First-principles data

With r²SCAN+rVV10, we obtain for Nb5MoSnTe in Pmm2 a volumetric mass density of 9.36 g/cm3, a cohesive energy of 5.99 eV/atom and a DOS at the Fermi level of 0.383 per eV per atom.